Calculated properties

HoMg(100) (Pm-3m) on a strontium metavanadate (001) (Pnma) substrate by r2SCAN+rVV10 (remark: this method failed a lab check: work of separation) -> interface separation energy 2.77 J/m2
Cm InGa3N4(010) [wurtzite (11-20)] on Fm-3m MgS(100) by r2SCAN+rVV10 with HSE06 band edges -> valence-band edge of the film above that of the substrate 0.07 eV, conduction-band edge of the film above that of the substrate -1.58 eV
β-AlIn0.25Ga0.75O3/β-Al1.25Ga0.75O3 heterostructure (substrate: β-Al1.25Ga0.75O3(−201)) by a dielectric-dependent hybrid+SOC (remark: this method failed a lab check: barrier for holes) -> valence-band edge of the first layer above that of the second layer 0.330 eV
tantalum nitride (100) (Fm-3m) on a tellurium dioxide (101) (P4_12_12) substrate by r2SCAN+rVV10 -> shortest nearest-neighbour distance across the interface 1.87 Å, interface dipole potential -0.98 eV
zinc(0001) (P6_3/mmc) on a KNdS2(10-14) (R-3m) substrate by r2SCAN+rVV10 (remark: this method failed a lab check: work of separation) -> interface separation energy 0.72 J/m2
Pd3B/AlGaN2(10-10) contact by DFT-r2SCAN -> interfacial energy 1.73 J/m2
a-Si0.8Pr0.2O1.9/gallium nitride heterojunction by r2SCAN with hybrid band edges (remark: a learned potential made the glass; this method failed a lab check: barrier for electrons; 4f levels left out) -> conduction-band edge of the insulator above that of the semiconductor 3.151 eV
P-4m2 InGaP2(112) [zincblende (110)] on Pnma LaGaO3(100) by r2SCAN+rVV10 -> interface separation energy 1.45 J/m2, shortest nearest-neighbour distance across the interface 1.96 Å, interface dipole potential 1.39 eV